Within GGA-PBEsol, cubic YSn3 (remark: doubtful) is found to have an average Fermi velocity of 7.391 10⁵ m/s. Within GGA-PBEsol, Heusler MnFe2Al is found to have an average Fermi velocity of 1.192 10⁵ m/s and a largest on-site spin moment of 2.203 μ_B.